The neutral fluorine interstitial in rhombohedral ordered LiTa0.5Nb0.5O3 (R3) (40-atom host supercell) was studied in GGA-PBEsol, where its M_tot per cell equals 1 μ_B and its largest local spin magnetic moment μ_spin equals 0.158 μ_B. A substitutional germanium impurity at the gallium site (site 1 of 6) in trigonal ordered GaP0.5As0.5 (P3m1) (substitution level 1/18) was studied in GGA-PBEsol (remark: doubtful), where its M_tot per cell equals 0.350 μ_B and its largest local spin magnetic moment μ_spin equals 0.046 μ_B.